Calculated properties

* amorphous InGaZnO_x (In/Ga/Zn molar ratio 3/1/2), Zn atom (bonded to 4 O; 3.24 Å from the defect) at interstitial H (charge +1; as a hydroxyl; nearest metals Zn at 2.3 Å, Zn at 2.5 Å, Zn at 2.5 Å, In at 2.6 Å and In at 2.7 Å): DFT-r2SCAN (remark: not checked against measurements; a learned potential made the glass; without the cell's charged background, about 0.2 eV higher per unit of positive charge; with the core hole its sign may differ) initial-state Zn 1s binding-energy shift (relative to its element's mean in the defect-free film) -0.25 eV, initial-state Zn 1s binding-energy shift (relative to the same atom without the defect) -0.10 eV
* amorphous In-Ga-Zn oxide (In:Ga:Zn = 1:3:2), Zn atom (bonded to 5 O; 3.87 Å from the defect) at an O vacancy holding one H (charge -1; as H on metal; the missing O was bonded to 2 In and 1 Ga; nearest metals Ga at 1.8 Å, In at 1.8 Å, In at 2.0 Å, Ga at 3.2 Å and Ga at 3.2 Å): DFT-r2SCAN (remark: not checked against measurements; a learned potential made the glass; it may ionize in a larger cell; metals trap two of the electrons, and in HSE06 such forms are almost never as stable as charge +1; without the cell's charged background, about 0.2 eV higher per unit of positive charge; with the core hole its sign may differ) initial-state Zn 1s binding-energy shift (relative to its element's mean in the defect-free film) -0.31 eV, initial-state Zn 1s binding-energy shift (relative to the same atom without the defect) -0.03 eV